Crystal; Space group; Method; Bulk modulus [GPa]
Zn2PCl2; C2/m; MACE-MPA-0 (machine-learned potential); 33
Mg3ZrAu4 intermetallic; Im-3m; PET-OMat-S (machine-learned potential); 86
Sr4SnS5; R-3m; PBEsol; 55
zirconium gallium zinc carbide (Zr4GaZnC2); P-6m2; PBEsol; 125